{"compound": "a free-standing (110) film of 6 cation layers cut from rutile (P42/mnm) SnO2", "system": "2×1 cell, bare, doped with 1 Zn for Sn and 1 O vacancy per 43 Å² cell, dopants in the middle layers", "method": "PBEsol on r2SCAN+rVV10 geometries", "remark": "not checked against measurements", "solution energy (taking up wurtzite ZnO and giving off rutile SnO2) [eV per Zn]": 2.095, "magnitude of the dopant-induced change in the vacuum potential step across the slab [eV]": 0.00}